Calculations on GeSiO4 (space group P63mc) with DFT-r2SCAN yield a mean electron mass of 0.51 m_e.

Calculations on TiO2 (space group Fm-3m) (at the lattice parameters of HfO2) with DFT-PBE yield a mean electron mass of 0.93 m_e. Experiment gives unstrained TiO2 (anatase, I41/amd) an electron mass of 1 m_e (approximate).

Calculations on TaBiCs4Cl12 (space group R-3m) ((0001) biaxial strain, ε = -0.5%) with WC (remark: doubtful) yield a mean electron mass of 4.06 m_e.

Calculations on Ca4GeN4 (space group P2_1/c) ((010) biaxial strain, ε = -3%) with r2SCAN+D3(BJ)-ATM yield a mean electron mass of 0.40 m_e.

With DFT-r2SCAN, we obtain for SnGeSi2O8 (space group Immm) (under uniaxial strain of -1% in the [100] direction) a mean electron mass of 0.34 m_e.

Calculations on Mo4Se5S3 (space group Cm) (under uniaxial strain of +1% in the [010] direction) with rev-vdW-DF2 (remark: doubtful) yield a mean electron mass of 0.66 m_e.

Calculations on V3MnLi2O8 (space group R3m) (under uniaxial strain of -1% in the [0001] direction) with DFT-PBE (remark: doubtful: the gap is so narrow that the bands may be inverted) yield a mean electron mass of 1.67 m_e.

With TPSS, we obtain for NbPb2ScO6 (space group Pmm2) (under uniaxial strain of +0.8% in the [010] direction) (remark: doubtful) a mean electron mass of 0.84 m_e.

Calculations on In4Se3S (space group R3m) (-2.4% biaxial strain in the (0001) plane) with PBE+D3(BJ) yield a mean electron mass of 0.10 m_e.

With DFT-PBEsol, we obtain for Y2NAs (space group P3m1) a mean electron mass of 0.30 m_e.

Calculations on GaAlO3 (space group R32) with DFT-PBE yield a mean electron mass of 0.30 m_e.

With DFT (LDA), we obtain for NiPS3 (space group C2/m) ((001) biaxial strain, ε = +1%) (remark: doubtful: the gap is so narrow that the bands may be inverted) a mean electron mass of 1.19 m_e.

With DFT (LDA), we obtain for Mg2Cd3STe4 (space group Cm) a mean electron mass of 0.10 m_e.

With DFT-PBE, we obtain for NbTaY2O8 (space group C2) (+2% biaxial (001) strain at constant perpendicular cell length) (remark: doubtful) a mean electron mass of 3.09 m_e.

Calculations on AlYSc2O6 (space group R3) with DFT (LDA) yield a mean electron mass of 1.64 m_e.

With DFT-PBEsol, we obtain for alpha-quartz SiO2 ((11-20) biaxial strain, ε = +0.75%) a mean electron mass of 0.51 m_e. Measurements on SiO2 (amorphous) find an electron mass of 0.5 m_e (film, tunnelling effective mass, thermally grown thin oxide, Fowler-Nordheim tunnelling).

Calculations on ZnSnMg4O6 (space group P2/m) with PBEsol+D3(BJ) yield a mean electron mass of 0.55 m_e.

With WC, we obtain for chalcopyrite ZnGeP2 (space group I-42d) (+1.5% uniaxial strain along [001]) a mean electron mass of 0.35 m_e.

Calculations on YbGeAsCl (space group R3m) with rev-vdW-DF2 yield a mean electron mass of 0.18 m_e.

With optB86b-vdW, we obtain for Al2YLaO6 (space group I-42m) (under uniaxial strain of -4.5% in the [001] direction) a mean electron mass of 0.66 m_e.

With DFT-PBE, we obtain for AlIn3P2As2 (space group R3m) (under uniaxial strain of +0.75% in the [1-100] direction) (remark: doubtful: the gap is so narrow that the bands may be inverted) a mean electron mass of 0.03 m_e.

With mBJ, we obtain for SnSi2O6 (space group C222) a mean electron mass of 0.87 m_e.

With DFT-PBEsol, we obtain for ScInN2 (space group C2/m) (+3% biaxial strain in the (001) plane, other dimensions held) a mean electron mass of 0.14 m_e.

With DFT-PBEsol, we obtain for TiSn2HfO8 (space group C2/m) a mean electron mass of 0.51 m_e.

Calculations on LiCs2SbI6 (space group Fm-3m) with DFT-r2SCAN yield a mean electron mass of 0.36 m_e.

With DFT-r2SCAN, we obtain for CdS (space group P6_3mc) a mean electron mass of 0.15 m_e. When CdS (phase not stated) is measured, the electron mass is 0.2 m_e (isotropic).

Calculations on Pb7S5Te2 (space group C2/m) with DFT (LDA) (remark: doubtful: the gap is so narrow that the bands may be inverted) yield a mean electron mass of 0.11 m_e.

With DFT-PBEsol, we obtain for Cs2ClBr (space group P4/mmm) ((001) biaxial strain, ε = +3%) a mean electron mass of 0.33 m_e.

Calculations on InGaAl2O6 (space group Cm) (+1.5% uniaxial strain along [001]) with DFT (LDA) yield a mean electron mass of 0.30 m_e.

With optB86b-vdW, we obtain for YKF4 (space group R-3m) a mean electron mass of 0.56 m_e.

With DFT-PBE, we obtain for Sc5InN6 (space group P2/m) (-1% uniaxial strain along [010]) a mean electron mass of 0.28 m_e.

With PBE+D3, we obtain for BiSb3Se3Te3 (space group R3m) (under uniaxial strain of -1.6% in the [100] direction) (remark: doubtful: the gap is so narrow that the bands may be inverted) a mean electron mass of 0.10 m_e.